We ran PBEsol on tetragonal Co3MoNb2Ti2 [P4mm] ((2,2) superlattice) and found that its net magnetization is 0.3 μ_B/atom.

We ran PET-MAD-S 1.6 (machine-learned potential) on tetragonal AsMgPSi [P-4] ((2,2) superlattice) and found that its shear modulus (VRH average) is 33.41 GPa, its Young's modulus (Voigt–Reuss–Hill average) is 85.77 GPa, its Poisson's ratio (Voigt–Reuss–Hill average) is 0.283, its polycrystalline P-wave velocity is 6.105 km/s, its transverse elastic wave velocity in the polycrystal is 3.356 km/s and its Debye temperature from elastic constants is 396.6 K.

When trigonal BaHMgP [P3m1] is calculated with TASK (remark: doubtful), the electron effective mass is 0.51 m_e.

We ran AM05 on tetragonal IrRhTaZn [I-4m2] and found that its computed band gap is 0.0 eV.